- distorted cubic TaN(100) without adsorbates, surface Ta atom (bonded to 5 N, and to As of the adsorbate; 0.6 Å below the adsorbate-free surface's top heavy atom; one of 2 alike) beside reacted AsH3 (split into AsH2 (on Ta) and H (on Ta)), θ = 0.65 nm⁻²: r2SCAN+rVV10 (remark: the thin slab distorts; the surface is metastable, as it has a lower form; other products may be lower) minimum bond distance r_min(Ta–N) 2.19 angstrom, distance from Ta to its farthest bonded N neighbor 2.36 angstrom, substrate–adsorbate bond distance d(Ta–As) 2.69 angstrom